Zn3Se2 (P4mm); PBE (remark: doubtful: it relaxed to a cell whose proportions differ from the given one's by over 8%); hole mass (harmonic mean over directions): 0.696 m_e
alpha-gallium phosphate, ε_biax = -2% in the (0001) plane; PBE (remark: doubtful); hole mass (harmonic mean over directions): 3.597 m_e
titanium orthosilicate (TiSiO4) (C2221); PW91 (remark: doubtful); hole mass (harmonic mean over directions): 1.770 m_e
tellurium dichloride (TeCl2) (P42/mnm); LDA; hole mass (harmonic mean over directions): 1.146 m_e